{"compound": "beta-Ga2O3", "system": "chromium replacing gallium (CrGa), charge +2, spin 1/2, on the Ga site with 4 O at a mean 1.84 Å, about Cs symmetry, nucleus: Cr with 4 O at 1.67 to 1.71 Å, part of the defect and with the most spin", "method": "DD-PBE0 on HSE06 geometries", "remark": "not checked against measurements", "⁵³Cr quadrupolar coupling constant C_Q [MHz]": 15.0}